First-principles data

binary-encounter-Bethe (BEB) theory on Hartree-Fock orbitals with an ωB97M-V threshold gives gaseous SeI2 (name: selenium diiodide) (remark: not checked against measurements) a total electron-impact ionization cross section at 70 eV of 14.2 Å², a total electron-impact ionization cross section at 100 eV of 12.9 Å², a total electron-impact ionization cross section at 200 eV of 9.33 Å², a total electron-impact ionization cross section at 500 eV of 5.09 Å² and a total electron-impact ionization cross section at 1000 eV of 2.99 Å².